{"compound": "Pt₁.₅Sc₁.₅In", "space_group": "Pm, No. 6", "system": "random solid solution", "method": "r2SCAN meta-GGA", "remark": "The cell didn't keep the structure that is given, since its atoms moved up to 3.9 Å from their sites and it was strained by 8%, so its values are those of a distorted form", "atomic volume [Å^3/atom]": 20.0}
{"compound": "V₀.₅Ti₀.₅N", "space_group": "Fm3̄m, No. 225", "system": "random solid solution", "method": "r2SCAN meta-GGA", "atomic volume [Å^3/atom]": 9.3}
{"compound": "La0.75Y0.25ScO3", "space_group": "Pnma", "system": "random alloy", "method": "r2SCAN meta-GGA", "atomic volume [Å^3/atom]": 13.1}
{"compound": "Ga₃MnSc₃Ge₂", "space_group": "P6̄2m, No. 189", "method": "r2SCAN meta-GGA", "atomic volume [Å^3/atom]": 17.3}